According to DFT (r2SCAN), the neutral point defect v_As (site 2 of 3) in As₅Ga₇P₂ (I4̄m2, #119) (28-atom simulation cell) (remark: doubtful) has a net magnetic moment of the simulation cell (spin only) of 0.500 Bohr magnetons and a maximum spin magnetic moment on a single atom of 0.057 Bohr magnetons.
According to hybrid DFT (HSE06), the neutral point defect v_Mg in Bi₂KMg₂Na (P4mm, #99) (24-atom simulation cell) (remark: doubtful) has a net magnetic moment of the simulation cell (spin only) of 0.000 Bohr magnetons.